Calculated properties

gas-phase dissociative electron attachment e⁻ + C6H5F → Ph⁻ + F, parent molecule: fluorobenzene
functional: ωB97M-V//ωB97X-D3(BJ)
remark: not checked against measurements
0 K thermochemical limit for the reaction: 4.39 eV

gas-phase DEA pathway from ScCl<sub>2</sub>(NCO) to the fragment anion NCO⁻ and its neutral counterpart ScCl<sub>2</sub>
functional: PBE0-D3(BJ)//ωB97X-D3(BJ)
remark: not checked against measurements
0 K thermochemical limit for the reaction: 1.85 eV

the gas-phase dissociative ionization e⁻ + MgHCl → MgCl⁺ + H + 2 e⁻
functional: r²SCAN-D4//ωB97X-D3(BJ)
remark: not checked against measurements
0 K thermochemical limit for the reaction: 10.60 eV

H atom elimination from SiH(NSi<sub>2</sub>H<sub>6</sub>) upon gas-phase electron capture to leave the Si(NSi<sub>2</sub>H<sub>6</sub>)⁻ anion
functional: B2GP-PLYP-D3(BJ)//ωB97X-D3(BJ)
remark: not checked against measurements
0 K thermochemical limit for the reaction: 2.30 eV

gas-phase dissociative ionization e⁻ + AlMe3 → AlMe2⁺ + CH3 + 2 e⁻
functional: r²SCAN-D4//ωB97X-D3(BJ)
remark: not checked against measurements
0 K thermochemical limit for the reaction: 9.51 eV

F atom elimination from InFI upon gas-phase electron capture to leave the InI⁻ anion
functional: ωB97M-V//ωB97X-D3(BJ)
remark: not checked against measurements
0 K thermochemical limit for the reaction: 2.22 eV

gas-phase dissociative ionization e⁻ + GaHEt → GaH⁺ + C2H5 + 2 e⁻
functional: PBE0-D3(BJ)//ωB97X-D3(BJ)
remark: not checked against measurements
0 K thermochemical limit for the reaction: 9.66 eV

GeFCl<sub>2</sub> + H⁻ channel of DEA to gaseous GeHFCl<sub>2</sub>
functional: PBE0-D3(BJ)//ωB97X-D3(BJ)
remark: not checked against measurements
0 K thermochemical limit for the reaction: 2.67 eV

the gas-phase dissociative electron attachment e⁻ + WCl5(OH2) → WCl5⁻ + H2O
functional: PBE0-D3(BJ)//ωB97X-D3(BJ)
remark: not checked against measurements
0 K thermochemical limit for the reaction: -2.71 eV

the gas-phase dissociative electron attachment e⁻ + TiCpF → TiF⁻ + Cp
functional: ωB97M-V//ωB97X-D3(BJ)
remark: not checked against measurements
0 K thermochemical limit for the reaction: 3.43 eV

B(NH<sub>2</sub>)<sub>2</sub>⁺ + NH<sub>2</sub> + 2e⁻ channel in electron ionization of gas-phase B(NH<sub>2</sub>)<sub>3</sub>
functional: PBE0-D3(BJ)//ωB97X-D3(BJ)
remark: not checked against measurements
0 K thermochemical limit for the reaction: 11.08 eV

gas-phase EI fragmentation pathway NiOBr + e⁻ → NiBr + O⁺ + 2e⁻
functional: PBE0-D3(BJ)//ωB97X-D3(BJ)
remark: not checked against measurements; the double hybrid and the other functionals disagree
0 K thermochemical limit for the reaction: 17.22 eV

gas-phase dissociative electron attachment e⁻ + Ru(CO)3(CNMe) → Ru(CO)3 + CNMe⁻ (as loosely held pieces), CNMe: methyl isocyanide
functional: ωB97M-V//ωB97X-D3(BJ)
remark: not checked against measurements
0 K thermochemical limit for the reaction: 2.11 eV

gas-phase dissociative ionization e⁻ + HfCp(OH) → HfCp⁺ + OH + 2 e⁻
functional: B2GP-PLYP-D3(BJ)//ωB97X-D3(BJ)
remark: not checked against measurements; a ground state's spin is unsure
0 K thermochemical limit for the reaction: 11.72 eV

gas-phase dissociative ionization e⁻ + TMDSO → CH3SiH(O)CH3⁺ (rearranged) + SiHMe2 + 2 e⁻, parent molecule: 1,1,3,3-tetramethyldisiloxane
functional: ωB97M-V//ωB97X-D3(BJ)
remark: not checked against measurements
0 K thermochemical limit for the reaction: 10.87 eV

gas-phase EI fragmentation pathway ZnFI + e⁻ → ZnF + I⁺ + 2e⁻
functional: CCSD(T)//ωB97X-D3(BJ)
remark: not checked against measurements
0 K thermochemical limit for the reaction: 13.53 eV

the gas-phase dissociative electron attachment e⁻ + HfHCl2 → HfHCl + Cl⁻
functional: r²SCAN-D4//ωB97X-D3(BJ)
remark: not checked against measurements
0 K thermochemical limit for the reaction: 1.97 eV

gas-phase dissociative ionization e⁻ + Ti(NMe2)2(OH)2 → Ti(NMe2)(OH)2⁺ + NMe2 + 2 e⁻
functional: PBE0-D3(BJ)//ωB97X-D3(BJ)
remark: not checked against measurements
0 K thermochemical limit for the reaction: 9.49 eV

gas-phase ion-pair formation e⁻ + Ru(acac)2(CO) → Ru(acac)(CO)⁺ + acac⁻ + e⁻, acac: acetylacetonato
functional: PBE0-D3(BJ)//ωB97X-D3(BJ)
remark: not checked against measurements
0 K thermochemical limit for the reaction: 8.16 eV

gas-phase EI fragmentation pathway SiH<sub>2</sub>FCl + e⁻ → SiH<sub>2</sub>Cl + F⁺ + 2e⁻
functional: B2GP-PLYP-D3(BJ)//ωB97X-D3(BJ)
remark: not checked against measurements
0 K thermochemical limit for the reaction: 23.91 eV

the gas-phase dissociative electron attachment e⁻ + Ni(EtCp)2 → Ni(EtCp) + EtCp⁻
functional: B2GP-PLYP-D3(BJ)//ωB97X-D3(BJ)
remark: not checked against measurements
0 K thermochemical limit for the reaction: 1.36 eV

the gas-phase dissociative ionization e⁻ + OtBu → Me2CO + CH3⁺ + 2 e⁻, parent molecule: tert-butoxyl radical
functional: B2GP-PLYP-D3(BJ)//ωB97X-D3(BJ)
remark: not checked against measurements
0 K thermochemical limit for the reaction: 9.75 eV

gas-phase ion-pair formation e⁻ + MoMeF4 → MoF4⁻ + CH3⁺ + e⁻
functional: ωB97M-V//ωB97X-D3(BJ)
remark: not checked against measurements
0 K thermochemical limit for the reaction: 9.11 eV

gas-phase dissociative electron attachment e⁻ + Zr(MeCp)Me(OMe) → ZrMe(OMe) + MeCp⁻
functional: PBE0-D3(BJ)//ωB97X-D3(BJ)
remark: not checked against measurements; a ground state's spin is unsure
0 K thermochemical limit for the reaction: 2.98 eV